Computed values

When the aqueous cleavage of the Si-Si bond of SiH-Si at a corner of a ten-atom cage cut from silicon and capped with H, as on a (111) face (a cluster model of silicon) by F⁻ with NH4⁺ (3 additional explicit water molecules, 1 M preassociated etchant, direct pathway without adduct formation) is calculated with PBE0-D3(BJ)/SMD//B3LYP-D4 (remark: this method missed its lab check), the Gibbs energy of the reactant complex relative to the separated reactants (25 °C) is 24.6 kJ/mol, the Gibbs energy of the intermediate relative to the separated reactants (with the bond broken and a new group on the center, 25 °C) is 100.9 kJ/mol, the Gibbs energy of the second transition state relative to the separated reactants (Si-O forms and H transfer, 25 °C) is 121.6 kJ/mol and the Gibbs energy of the product complex relative to the separated reactants (25 °C) is 28.8 kJ/mol.

We ran HSE06 on a Na-on-Zn substitution in ordered inverse spinel Zn2SnO4 [P4122] (Wyckoff 4a site, 6-fold coordinated by O, mean neighbour distance 2.12 Å) (remark: a lower state may be missing; a charge may not be stable; not checked against measurements) and found that its emission width at 300 K (electron capture at charge 0) is 0.65 eV.